Computed values

Task: estimate the HSE06 result for trigonal HgCd2F6 in P-3m1.
Answer: theoretical VBM–CBM gap 3.97 eV

Q: What does r2SCAN+rVV10 give for orthorhombic Si2O3S in Ima2?
A: The average volume per atom is 17.4 Å³ per atom.